{"formula": "TiCr4Se8", "sg": "P-3m1", "xc": "PBEsol", "density of states within about 0.4 eV of the Fermi level [states/eV per atom]": 0.474, "spin polarisation near the Fermi level [%]": 45.08, "largest spin moment on one atom [μB]": 2.569}
{"formula": "WCrZr10", "sg": "P-1", "case": "+1.6% biaxial strain in the (001) plane", "xc": "PBEsol", "density of states within about 0.4 eV of the Fermi level [states/eV per atom]": 1.380, "energy relative to the unstrained cell [meV/atom]": 5.099, "mean in-plane stress, positive in tension [GPa]": 2.356}
{"formula": "TiNb3Co7Cu", "sg": "R3m", "case": "-4.5% uniaxial strain along [11-20]", "xc": "r2SCAN", "remark": "doubtful: the average over energy may be far from the value at the Fermi level itself, and can even change the other way", "density of states within about 0.4 eV of the Fermi level [states/eV per atom]": 1.300}
{"formula": "CrPt2Cd", "sg": "P4/mmm", "case": "+1.2% uniaxial strain along [110]", "xc": "PBEsol", "density of states within about 0.4 eV of the Fermi level [states/eV per atom]": 0.711, "largest spin moment on one atom [μB]": 2.106, "energy relative to the unstrained cell [meV/atom]": 1.257, "uniaxial stress, positive in tension [GPa]": 2.187}
{"formula": "Mo3TiS2Te6", "sg": "P3m1", "case": "at 4.5 GPa", "xc": "rev-vdW-DF2", "density of states within about 0.4 eV of the Fermi level [states/eV per atom]": 0.398}
{"formula": "GeSn3S6Te2", "sg": "P3m1", "xc": "vdW-DF-cx", "density of states within about 0.4 eV of the Fermi level [states/eV per atom]": 0.267}
{"formula": "LuBaP2O8", "sg": "P-3m1", "case": "+2% biaxial strain in the (0001) plane", "xc": "PBEsol", "density of states within about 0.4 eV of the Fermi level [states/eV per atom]": 0.792, "energy relative to the unstrained cell [meV/atom]": 5.684, "mean in-plane stress, positive in tension [GPa]": 2.872}
{"formula": "Al5Mo", "sg": "R-3c", "xc": "AM05", "density of states within about 0.4 eV of the Fermi level [states/eV per atom]": 0.270}